Computed values

At the r2SCAN+rVV10 with HSE06 band edges level, a RbTbSe<sub>2</sub>(10-14)/rhombohedral Al<sub>2</sub>O<sub>3</sub>(0001) heterostructure (remark: 4f levels left out) shows a VBO (film − the substrate) of 2.53 eV and a CBO (film − the substrate) of -3.13 eV.
At the r2SCAN level, a film of a-Be<sub>0.7</sub>Si<sub>0.3</sub>O<sub>1.3</sub> on GaN (remark: a learned potential made the glass) shows a mass density of the insulator of 2.296 g/cm³ and an ion-clamped dielectric constant of the insulator of 2.392.
At the r2SCAN+rVV10 with HSE06 band edges level, P6/mmm TiB2(10-12) on Fm-3m CrN(100) (remark: this method failed a lab check: a barrier's change between two metals on one substrate) shows a Φ<sub>Bn</sub> of 0.26 eV and a Φ<sub>Bp</sub> of 1.36 eV.
At the r2SCAN+rVV10 with HSE06 band edges level, a Te(10-10)/SrBi<sub>2</sub>O<sub>4</sub>(100) heterostructure shows a VBO (film − the substrate) of 1.11 eV and a CBO (film − the substrate) of -2.01 eV.
According to r2SCAN+rVV10 with HSE06 band edges, SrCaGe(100) contacted by LaPd<sub>3</sub>(111) (remark: this method failed a lab check: a barrier's change between two metals on one substrate) has a Φ<sub>Bn</sub> of 0.55 eV and a Φ<sub>Bp</sub> of 0.31 eV.
At the r2SCAN+rVV10 with HSE06 band edges level, a GeS(001)/HgCdTe<sub>2</sub>(112) [zincblende (110)] heterostructure shows a VBO (film − the substrate) of 0.28 eV and a CBO (film − the substrate) of 1.53 eV.
At the r2SCAN+rVV10 level, Sn(100) on CeO<sub>2</sub>(110) (fluorite structure) (remark: this method failed a lab check: a work of adhesion's change between two substrates) shows an interface separation energy of 1.15 J m-2 and an effective work of adhesion min(W<sub>sep</sub>, 2γ_metal) of 1.15 J m-2.
At the r2SCAN+rVV10 level, a GaSb(110)/InGaAs<sub>2</sub>(100) [zincblende (110)] heterostructure (remark: not checked against measurements) shows a VBO (film − the substrate) of 0.55 eV and a CBO (film − the substrate) of 0.61 eV.
According to r2SCAN, the CuSe<sub>2</sub>/4H-SiC(0001) metal-semiconductor junction has an energy per unit interface area of 1.17 J m-2.
According to r2SCAN+rVV10, P63/mmc RhTe(10-10) on P3121 Se(10-10) (remark: this method failed a lab check: work of separation) has a work of separation per unit area of 0.28 J m-2.
According to r2SCAN+rVV10 with HSE06 band edges, a TlAsS<sub>2</sub>(001)/cubic CdS(100) heterostructure has a VBO (film − the substrate) of 0.25 eV and a CBO (film − the substrate) of 0.30 eV.
According to r2SCAN+rVV10, CoSi(100) deposited on VN(100) has a work of separation per unit area of 1.78 J m-2, a shortest distance across the interface of 1.88 Å and a contact potential difference Φ(film) − Φ(substrate) of 0.83 eV.
According to r2SCAN, the IrTe<sub>2</sub>/GaN(0001) metal-semiconductor junction has an energy per unit interface area of 1.27 J m-2.
At the r2SCAN with hybrid band edges level, a film of a-Hf<sub>0.6</sub>Nb<sub>0.4</sub>O<sub>1.6</sub>N<sub>0.4</sub> on GaN (remark: a learned potential made the glass; this method failed a lab check: barrier for electrons) shows an electron barrier height of 0.688 eV.
According to r2SCAN+rVV10 with dielectric-dependent hybrid r2SCAN band edges, a MgGeAs<sub>2</sub>(101)/AgInS<sub>2</sub>(101) heterostructure, coincidence cell 2 (remark: this method missed its lab check) has a VBO (film − the substrate) of 0.74 eV and a CBO (film − the substrate) of 0.67 eV.
At the r2SCAN level, Al_Si substitutional impurity at the TiN(111)∥Si(111) interface (0.65·10¹⁴ at./cm²) (remark: an idealized interface; this method failed its lab check) shows an n-type SBH modulation by the interfacial dopant, relative to the undoped contact of 0.03 eV.
At the r2SCAN with HSE06 band edges level, a-HfO<sub>2</sub> with a Tc<sub>3</sub>Ru overlayer (remark: a learned potential made the glass; doubtful) shows a Φ<sub>Bp</sub> of 3.702 eV.
According to r2SCAN, a-HfO<sub>2</sub> with a crystalline Nb<sub>3</sub>Ag overlayer, with 4.5 O/nm² at the interface (remark: a learned potential made the glass; this method failed its lab check) has a gate electrode EWF of 4.040 eV.
At the HSE06 with spin–orbit coupling level, GaAs0.6875P0.3125/GaAs0.375P0.625 on In0.1875Al0.8125P(001) shows a CBO (second layer − the first layer) of 0.040 eV, a VBO (first layer − the second layer) of 0.179 eV, a calculated E<sub>g</sub>(first layer) of 1.761 eV and a calculated E<sub>g</sub>(second layer) of 1.981 eV.
At the HSE06 with spin–orbit coupling level, AlAs0.625Sb0.375/In0.5Al0.5As on In0.5Al0.5As(001) shows a CBO (second layer − the first layer) of -0.303 eV, a VBO (first layer − the second layer) of 0.215 eV, a calculated E<sub>g</sub>(first layer) of 1.533 eV and a calculated E<sub>g</sub>(second layer) of 1.444 eV.
According to r2SCAN+rVV10, TiW(100) [bcc (100)] deposited on NiSb<sub>2</sub>(101) has a work of separation per unit area of 2.93 J m-2, a shortest distance across the interface of 2.67 Å and a contact potential difference Φ(film) − Φ(substrate) of -0.92 eV.
At the r2SCAN+rVV10 level, NbB<sub>2</sub>(10-11) deposited on AgGaS<sub>2</sub>(101) (remark: this method failed a lab check: work of separation) shows a work of separation per unit area of 1.36 J m-2.
According to r2SCAN, the ZrN/CdZnTe<sub>2</sub>(001) metal-semiconductor junction has an energy per unit interface area of 0.69 J m-2.
According to r2SCAN+rVV10, BaZnO<sub>2</sub>(10-10) deposited on CuScS<sub>2</sub>(11-20) has a work of separation per unit area of 2.15 J m-2, a shortest distance across the interface of 1.91 Å and an interface dipole of -0.80 eV.